Computed values

[MACE-MPA-0+D3(BJ) (machine-learned potential)] ordered Na₁.₂₅Li₀.₇₅S (Pm): ω_max(Γ) of the simulation cell = 451.2 cm-1
[PET-OMat-S (machine-learned potential)] CdB₂C₂ (Pnnm): ω_max(Γ) of the simulation cell = 1112 cm-1